First-principles data

At the r²SCAN level, ZnPbSn2P3Sb (space group P1, #1) shows a min. optical phonon freq. at Γ (imag. as negative) of 55.48 cm⁻¹.
At the PET-OMAD-S+D3(BJ) (machine-learned potential) level, Li2CaI4 (space group Cmmm) shows a min. optical phonon freq. at Γ (imag. as negative) of 45.84 cm⁻¹.
At the r²SCAN level, Rh2ZnIn (space group P4/mmm) (-1% biaxial strain in the (110) plane) shows a min. optical phonon freq. at Γ (imag. as negative) of 129.7 cm⁻¹.
At the GGA-PBEsol level, LiCu3TiTe4 (space group P-43m, #215) shows a min. optical phonon freq. at Γ (imag. as negative) of 55.26 cm⁻¹.
At the r²SCAN level, Mn3Pt (space group P63/mmc) (remark: doubtful: a missing or small moment may come from starting with too little spin, or none) shows a min. optical phonon freq. at Γ (imag. as negative) of 78.83 cm⁻¹.
At the PET-OMat-S (machine-learned potential) level, Pt5Cu (space group P-62m, #189) shows a min. optical phonon freq. at Γ (imag. as negative) of 50.21 cm⁻¹.
At the HSE level, CuAuSn (space group I4/mmm, #139) ((001)-plane biaxial strain: +0.5%) shows a min. optical phonon freq. at Γ (imag. as negative) of 45.69 cm⁻¹.
At the r²SCAN level, KTaF6 (space group R-3m, #166) shows a min. optical phonon freq. at Γ (imag. as negative) of -47.10 cm⁻¹, a mean high-frequency relative permittivity of 2.089, a n_∞ (orientational average) of 1.445 and a birefringence n_∥ − n_⊥ relative to the optic axis of 0.016.
At the r²SCAN level, RbSnInF6 (space group P1, #1) (remark: doubtful) shows a min. optical phonon freq. at Γ (imag. as negative) of 38.69 cm⁻¹, a mean high-frequency relative permittivity of 2.479 and a n_∞ (orientational average) of 1.575.
According to r²SCAN, CdHgTe2 (space group P-4m2, #115) has a min. optical phonon freq. at Γ (imag. as negative) of 22.80 cm⁻¹, an isotropic average of the lattice thermal conductivity tensor at 300 K of 1.311 W m-1 K-1, a phonon thermal conductivity κ_ph in the plane normal to c at 300 K of 1.335 W m-1 K-1 and an orientation-averaged phonon thermal conductivity at 300 K for isotopically pure material of 1.316 W m-1 K-1.
According to HSE, L12 PtPd3 has a min. optical phonon freq. at Γ (imag. as negative) of 135.2 cm⁻¹.
According to GGA-PBEsol, In2AsSb (space group R3m, #160) has a min. optical phonon freq. at Γ (imag. as negative) of 27.96 cm⁻¹.
According to DFT-LDA, S (space group P3_221, #154) (+1.5% [0001] uniaxial strain, lateral dimensions fixed) (remark: doubtful: it relaxed to a cell whose proportions differ from the given one's by over 8%) has a min. optical phonon freq. at Γ (imag. as negative) of 17.54 cm⁻¹.
According to r²SCAN, InAl4As4Bi (space group R3m) has a min. optical phonon freq. at Γ (imag. as negative) of 34.60 cm⁻¹, an isotropic average of the lattice thermal conductivity tensor at 300 K of 20.50 W m-1 K-1, a phonon thermal conductivity κ_ph in the plane normal to c at 300 K of 25.94 W m-1 K-1 and an orientation-averaged phonon thermal conductivity at 300 K for isotopically pure material of 20.52 W m-1 K-1.
At the optB88-vdW level, Sn2PbSi (space group I-42d, #122) (+2% uniaxial strain parallel to [110]) shows a min. optical phonon freq. at Γ (imag. as negative) of 30.78 cm⁻¹.
According to GGA-PBEsol, Al2GeTe (space group I-42d) (+1.5% shear strain between [100] and [001]) has a min. optical phonon freq. at Γ (imag. as negative) of 65.86 cm⁻¹.
According to GGA-PBEsol, Cs5HBr3F (space group Cm) has a min. optical phonon freq. at Γ (imag. as negative) of 22.49 cm⁻¹, a mean high-frequency relative permittivity of 2.735 and a n_∞ (orientational average) of 1.654.
According to HSE, Al4SbAs3 (space group P2_1, #4) has a min. optical phonon freq. at Γ (imag. as negative) of 78.64 cm⁻¹.
According to GGA-PBEsol, Mg4Ag3Ga (space group P4/mmm, #123) has a min. optical phonon freq. at Γ (imag. as negative) of 61.79 cm⁻¹.
At the HSE06+D3 level, SiSe2 (space group Ibam, #72) (at 6 GPa) shows a min. optical phonon freq. at Γ (imag. as negative) of 88.29 cm⁻¹.
At the r²SCAN level, L10 ZnPt (space group P4/mmm, #123) shows a min. optical phonon freq. at Γ (imag. as negative) of 151.8 cm⁻¹.
At the GFN1-xTB (tight binding) level, Rh7Sn (space group Fm-3m, #225) shows a min. optical phonon freq. at Γ (imag. as negative) of 121.3 cm⁻¹.
According to HSE, La2Ni3Ge (space group R-3m, #166) (remark: doubtful: it relaxed to a cell whose proportions differ from the given one's by over 8%) has a min. optical phonon freq. at Γ (imag. as negative) of 13.57 cm⁻¹.
According to GGA-PBEsol, HfTiZnIn (space group P4mm, #99) has a min. optical phonon freq. at Γ (imag. as negative) of 91.76 cm⁻¹, a phonon-induced electrical resistivity parallel to the basal plane at 300 K of 25.19 micro-ohm cm, a c-axis electron-phonon resistivity at 300 K of 91.45 micro-ohm cm, a total EPC strength λ of 0.362 and a mean free path of electrons at 300 K of 4.417 nm.
According to PET-OMat-S (machine-learned potential), InGa2BSb3P (space group Cm) (+2% biaxial strain in the (010) plane, other dimensions held) has a min. optical phonon freq. at Γ (imag. as negative) of 33.35 cm⁻¹.
At the GGA-PBEsol level, BaCa4Te5 (space group C2/m, #12) shows a min. optical phonon freq. at Γ (imag. as negative) of 53.46 cm⁻¹, a mean high-frequency relative permittivity of 6.818 and a n_∞ (orientational average) of 2.611.
At the GGA-PBEsol level, RbNaPtC2 (space group P3m1) shows a min. optical phonon freq. at Γ (imag. as negative) of 39.37 cm⁻¹.
According to GGA-PBEsol, MgZrNi2 (space group Fm-3m, #225) (applied [001]–[110] shear of +1.5%) has a min. optical phonon freq. at Γ (imag. as negative) of 113.7 cm⁻¹.
According to GGA-PBEsol, Li4OBr2 (space group I4/mmm, #139) (+0.75% uniaxial strain parallel to [110]) has a min. optical phonon freq. at Γ (imag. as negative) of 86.08 cm⁻¹.
At the MACE-MPA-0 (machine-learned potential) level, CuInSnTe4 (space group I-4, #82) shows a min. optical phonon freq. at Γ (imag. as negative) of 49.77 cm⁻¹.
According to MACE-MPA-0 (machine-learned potential), Cd2Hg2SeTe3 (space group P3m1, #156) has a min. optical phonon freq. at Γ (imag. as negative) of 20.68 cm⁻¹.
According to MACE-MPA-0 (machine-learned potential), K2AgNbO4 (space group I-4, #82) has a min. optical phonon freq. at Γ (imag. as negative) of 66.00 cm⁻¹.